Calculated properties

At the r2SCAN+SOC level, tetragonal Zr<sub>2</sub>Ag<sub>3</sub> intermetallic [I4/mmm] shows a density of states within about 0.2 eV of the Fermi energy of 0.439 states/eV per atom.
At the vdW-DF2 level, Al2PSb [Pmn21] shows a Θ<sub>D</sub> (elastic) of 364.6 K.
At the vdW-DF3-opt2 level, a neutral Ca vacancy in CaZnGe [P63/mmc] (24-atom cell) shows a density of states within about 0.4 eV of the Fermi energy of 0.397 states/eV per atom.
According to HSE06, the neutral Pd vacancy (V<sub>Pd</sub>) (12-fold site) in tetragonal strontium palladium phosphide Sr<sub>2</sub>Pd<sub>5</sub>P<sub>2</sub> [P4/mmm] (36-atom cell) has a density of states within about 0.4 eV of the Fermi energy of 0.302 states/eV per atom.